First-principles data

tetragonal (P42/nmc) ZrO2 with Si on 3.12% of the cation sites and Sn on 3.12% of the cation sites (stress-free, one quasi-random Zr30SiSnO64 cell) was studied in r2SCAN+rVV10, where its mean Bader net atomic charge on silicon equals 3.30 e, its mean Bader net atomic charge on zirconium equals 2.70 e, its mean Bader net atomic charge on tin equals 2.59 e and its mean Bader net atomic charge on oxygen equals -1.36 e.